Simulation summary

C on Si's site near the interface of nitrided SiO2 on 4H-SiC(11-20) (2.3 Å into the 4H-SiC from interface 2, at a site bonded to 3 C + 1 N) was studied in HSE06 (remark: one site in one model; one charge is only metastable; this method missed its lab check; includes rebonding), where its Franck–Condon level for +1 → 0 above the valence band top of 4H-SiC equals 1.55 eV, its Franck-Condon relaxation energy in charge state 0 after the vertical transition from +1 equals 1.90 eV and its ΔQ between the relaxed geometries of charge states +1 and 0 equals 3.3 amu^½ Å.